r2SCAN, with HSE06's ε∞ predicts that CuV₂O₆ (space group P1̄) has a highest zone-centre phonon wavenumber with the longitudinal-optical (LO) correction of 1017 cm-1.
r2SCAN+U, with HSE06's ε∞ gives YCrGeO₅ (space group Pbam) a highest zone-centre phonon wavenumber with the longitudinal-optical (LO) correction of 880 cm-1 and a largest principal refractive index of 2.04.
r2SCAN+U, with HSE06's ε∞ predicts that Mg2MnF6 (space group P-31m) has a highest zone-centre phonon wavenumber with the longitudinal-optical (LO) correction of 594 cm-1 and a static birefringence Δn(0) of 0.27.
r2SCAN+U+rVV10, with HSE06's ε∞ predicts that Ge₂MoO₆ (space group C2/c) has a highest zone-centre phonon wavenumber with the longitudinal-optical (LO) correction of 1008 cm-1 and a summed width of the hyperbolic frequency windows of 525 cm-1.
r2SCAN, with HSE06's ε∞ gives Gd₂ZnTiO₆ (space group P2₁/c) a highest zone-centre phonon wavenumber with the longitudinal-optical (LO) correction of 691 cm-1 and a static birefringence Δn(0) of 0.24.
r2SCAN+U, with HSE06's ε∞ gives Pb2V3O9 (space group Cc) a highest zone-centre phonon wavenumber with the longitudinal-optical (LO) correction of 969 cm-1.
r2SCAN+U, with HSE06's ε∞ predicts that wolframite-type MnMoO4 (space group P2/c) has a highest zone-centre phonon wavenumber with the longitudinal-optical (LO) correction of 875 cm-1.
r2SCAN+U, with HSE06's ε∞ predicts that Mg5VO6 (space group C2/m) has a highest zone-centre phonon wavenumber with the longitudinal-optical (LO) correction of 707 cm-1 and an inverse effective dielectric constant (1/ε_∞ − 1/ε_0) of 0.203.